* In (space group I4/mmm), dilute Ti solute: r2SCAN meta-GGA (remark: it replaces In) solution energy referenced to the solute's elemental chemical potential 0.23 eV, dissolution enthalpy under solute-saturated conditions 1.11 eV, relaxation volume ΔV_rel -18.1 Å³ per solute atom, solute magnetic moment 1.5 μ_B
* hexagonal Mn₃Ge (space group P6₃/mmc, no. 194), Y in dilute solid solution: r2SCAN meta-GGA (remark: it replaces Mn; with a chemical potential of -0.05 eV for the replaced atom) solution energy referenced to the solute's elemental chemical potential 0.95 eV
* V3Te4 (space group C2/m), dilute Mn solute: r2SCAN meta-GGA (remark: it replaces V; with a chemical potential of -0.92 eV for the replaced atom) solution energy referenced to the solute's elemental chemical potential -0.82 eV
* orthorhombic CrNiSi (space group Pnma, no. 62), Bi in dilute solid solution: r2SCAN meta-GGA (remark: it replaces Si; with a chemical potential of -0.9 eV for the replaced atom) solution energy referenced to the solute's elemental chemical potential 2.15 eV
* tetragonal Nb₄CuSi (space group P4/mcc, no. 124), Y in dilute solid solution: r2SCAN meta-GGA (remark: it replaces Nb; with a chemical potential of 0.0 eV for the replaced atom) solution energy referenced to the solute's elemental chemical potential 1.05 eV
* Ti₂AlC MAX phase (space group P6₃/mmc, no. 194), Au in dilute solid solution: r2SCAN meta-GGA (remark: it replaces Al; with a chemical potential of -0.83 eV for the replaced atom) solution energy referenced to the solute's elemental chemical potential -0.49 eV
* orthorhombic palladium diselenide (space group Pbca, no. 61), Ca in dilute solid solution: r2SCAN+rVV10 (remark: it replaces Pd; with a chemical potential of -0.94 eV for the replaced atom) solution energy referenced to the solute's elemental chemical potential -3.19 eV
* NiPdGe (space group P4/nmm), dilute Ir solute: r2SCAN meta-GGA (remark: it replaces Pd; with a chemical potential of -0.78 eV for the replaced atom) solution energy referenced to the solute's elemental chemical potential -0.38 eV